First-principles data

## Ru2BeO (space group P3m1)
r2SCAN meta-GGA results
mass per unit volume: 9.02 g/cm3
cohesion energy: 6.14 eV atom⁻¹
DOS at the Fermi level: 0.399 per eV per atom

## Zr2NiN (space group Cmcm)
r2SCAN meta-GGA results
calculated E_gap: 0.00 eV

## BiS2 (bismuth disulfide) (space group C2/m)
a learned potential, on a structure that the potential relaxed and DFT didn't results
equilibrium volume V0 from ML force field relaxation only (no DFT relaxation): 23.69 A^3/atom
ΔEf with both energy and relaxation from an ML potential instead of DFT: -0.248 eV atom⁻¹
ΔE_MLIP vs. competing phases (MLIP-relaxed, not DFT-relaxed): 10 meV/atom

## Sr3PtN2S2 (space group Cm)
r2SCAN meta-GGA results
net magnetic moment μ: 0.03 μB/atom

## Ca3GeS2 (space group Cmcm)
r2SCAN meta-GGA results
ΔHf: -1.86 eV atom⁻¹

## ScNiCuAl (space group F-43m)
r2SCAN meta-GGA results
compression modulus: 130 GPa

## Mg2VSe4F (space group C2/m)
r2SCAN+rVV10 results
mean atomic volume: 18.8 A^3/atom

## KFeS2 (space group C2/c), (110) surface
r2SCAN meta-GGA results
surface energy: 0.18 J m-2

## Co2Rh4Be3Al2 (space group I4mm)
PBEsol+DMFT at 600 K with a fixed double counting results
DMFT magnetic-ion character of the band-edge states (lesser of the two edge values, 0 if there is no gap or a broad band defines it): 0.00 %

## CrF3 (chromic fluoride) (space group R-3c)
r2SCAN+U with spin-orbit coupling results
magnetic canting angle θ: 4.73 °
weak ferromagnetic moment per magnetic atom: 0.243 μ_B

## LiFe2Ni3Sb3 (space group Imm2)
r2SCAN meta-GGA results
compression modulus: 112 GPa

## AlB2 (aluminium diboride) (space group P6/mmm)
r2SCAN meta-GGA results
mean atomic volume: 8.5 A^3/atom

## CuPtMo2S6 (space group Pnma)
r2SCAN+rVV10 results
ΔHf: -0.72 eV atom⁻¹

## Nd6TcO12 (space group R-3)
r2SCAN meta-GGA results
remark: 4f moments left out; the magnetic order is undecided
net magnetic moment μ: 0.05 μB/atom

## WN2 (tungsten dinitride) (space group P63/mmc)
r2SCAN meta-GGA results
mass per unit volume: 9.79 g/cm3
cohesion energy: 5.56 eV atom⁻¹
DOS at the Fermi level: 0.226 per eV per atom
expt.: WN2 (phase not stated): density = 7.7 g/cm³ (298 K)

## LiNiRhO4 (space group Imma)
r2SCAN+U results
mean atomic volume: 10.3 A^3/atom